First-principles data

According to GGA-PBEsol, Mg substituting for Al in Ti5Al2C3 in R-3m (1 in 8) has a density of states within about 0.4 eV of the Fermi energy of 0.397 states/eV per atom. At the PBEsol+SOC level, Mg4Co in C2/c shows a density of states within about 0.4 eV of the Fermi energy of 0.583 states/eV per atom, a largest on-site spin moment of 0.988 μ_B and a maximum absolute m$_{orb}$ over all atomic sites of 0.077 μ_B. According to vdW-DF3-opt1, a neutral C interstitial (C$_{\mathrm{i}}$) in SrHgSn in Cmc2$_{1}$ (24 atoms per supercell) (remark: doubtful: the cells may differ in a second way, such as a distortion that only some of them made, so their differences needn't come from the stated change) has a density of states within about 0.4 eV of the Fermi energy of 0.344 states/eV per atom. According to GGA-PBEsol, the neutral Pb vacancy (VPb) (site 2 of 2) in Mg$_{3}$Pb$_{4}$S$_{7}$ in R-3m (42 atoms per supercell) has a density of states within about 0.4 eV of the Fermi energy of 0.218 states/eV per atom. According to HSE, a neutral Pt-on-Ag antisite (PtAg) (next to 2 Ag and 10 Pt) in Pt$_{13}$Ag$_{3}$ in Amm2 (32 atoms per supercell) has a density of states within about 0.4 eV of the Fermi energy of 0.936 states/eV per atom. At the r²SCAN level, Zr substituting for Ti in Ti2TaSn in P42/mmc (1 in 16) shows a density of states within about 0.4 eV of the Fermi energy of 1.310 states/eV per atom. According to WC, V$_{8}$W in I4/mmm has a density of states within about 0.4 eV of the Fermi energy of 1.467 states/eV per atom. According to GGA-PBEsol, a neutral Pt vacancy in PtNi3Al4 in I4/mmm (32-atom cell) has a density of states within about 0.4 eV of the Fermi energy of 0.435 states/eV per atom. According to r²SCAN, Ca2Au2Mg3ZnGa2 in C2 has a density of states within about 0.4 eV of the Fermi energy of 0.379 states/eV per atom, a polycrystalline shear modulus in the Voigt-Reuss-Hill approximation of 33.35 GPa, a polycrystalline Young's modulus (Hill) of 84.17 GPa, a Poisson's ratio (Voigt–Reuss–Hill average) of 0.262, a longitudinal sound velocity v$_{l}$ (polycrystalline) of 4.152 km/s and a transverse elastic wave velocity in the polycrystal of 2.359 km/s. According to GGA-PBEsol, a neutral Sb self-interstitial (Sb$_{\mathrm{i}}$) in CuPt-ordered InGaSb$_{2}$ (28 atoms per supercell) has a density of states within about 0.4 eV of the Fermi energy of 0.154 states/eV per atom. At the GGA-PBEsol level, SnSTe in R3m shows a density of states within about 0.4 eV of the Fermi energy of 0.370 states/eV per atom. At the BEEF-vdW level, Mn substituting for Pd (MnPd) in Pd$_{2}$In$_{3}$ in P-3m1 (site fraction 1/12) (remark: doubtful) shows a density of states within about 0.4 eV of the Fermi energy of 0.370 states/eV per atom and a spin polarisation in the vicinity of the Fermi level of -10.49 %. At the HSE12 level, a neutral Cu self-interstitial (Cu$_{\mathrm{i}}$) in Cu$_{6}$BiO$_{8}$ in Fm-3m (30 atoms per supercell) shows a density of states within about 0.4 eV of the Fermi energy of 0.364 states/eV per atom. According to HSE, Sc$_{3}$RhGa$_{2}$ in P4/mmm has a density of states within about 0.4 eV of the Fermi energy of 0.349 states/eV per atom. According to r²SCAN+SOC, P substituting for Te (site 3 of 3) in Zr5Te6 in P-3m1 (1 in 18) has a density of states within about 0.4 eV of the Fermi energy of 0.555 states/eV per atom. According to GGA-PBEsol, Zr5Se3S in Cm has a density of states within about 0.4 eV of the Fermi energy of 0.643 states/eV per atom and an alloy formation enthalpy from the I4/m parent compounds Zr$_{5}$Se$_{4}$ and Zr$_{5}$S$_{4}$ of 1.281 meV atom⁻¹.